Calculated properties

Task: estimate the r2SCAN result for cubic InN.
Answer: r²SCAN work of adhesion Wad with GaN(101̄0) 1.07 J m-2

Q: What does r2SCAN give for Cr3Si on Ge(111)?
A: The interface energy per unit area is 1.87 J m-2.

Task: estimate the r²SCAN+rVV10 result for NiO(100) (Fm3̄m) grown on InP(100) (F4̄3m).
Answer: work of separation (WoS) 1.05 J m-2, shortest interfacial contact distance 2.21 Å and dipole-induced potential shift at the interface -0.216 eV

Task: estimate the r²SCAN+rVV10 result for CuS(0001) (P6₃/mmc) grown on HfN(100) (Fm3̄m), fit 2.
Answer: work of separation (WoS) 3.77 J m-2, shortest interfacial contact distance 2.41 Å and contact potential Vc 1.38 eV

Task: estimate the r²SCAN+rVV10 result for TiN(100) (Fm3̄m) grown on Ca₃BiN(100) (Pm3̄m) (remark: this method failed a lab check: work of separation).
Answer: work of separation (WoS) 1.18 J m-2

Task: estimate the r²SCAN+rVV10 result for Pd₂B(010) (Pnnm) grown on La₄Ti₃O₁₂(011̄2) (R3̄) (remark: this method failed a lab check: work of separation).
Answer: work of separation (WoS) 1.28 J m-2

Task: estimate the r²SCAN+rVV10 result for K₃OI(110) (Pm3̄m) grown on La₂Zr₂O₇(110) (Fd3̄m).
Answer: work of separation (WoS) 0.876 J m-2, shortest interfacial contact distance 2.10 Å and dipole-induced potential shift at the interface -1.46 eV

Q: What does r²SCAN+rVV10 give for CuTe(001) (Pmmn) grown on As₂Se₃(010) (P2₁/c)?
A: The shortest interfacial contact distance is 3.45 Å and the dipole-induced potential shift at the interface is -0.186 eV.